Simulation summary

formula & system & method & remark & a_iso(¹¹B) [MHz] & ¹¹B anisotropic hyperfine constant b (A∥ = a + 2b) [MHz] & nuclear quadrupole coupling constant of ¹¹B [MHz] & spin-up minus spin-down electron count in the atom's Voronoi cell [electrons] \\
\hline
hexagonal boron nitride & C_N–H_i complex, at the measured lattice, charge -1, spin 1/2, about C3v symmetry, nucleus: B with 3 N at 1.48 Å and 1 H at 1.55 Å, 1.55 Å from the atom with the most spin & DD-PBE0 on HSE06 geometries & this charge is never the stable one & 72.1 & 21.9 & 1.36 & 0.188 \\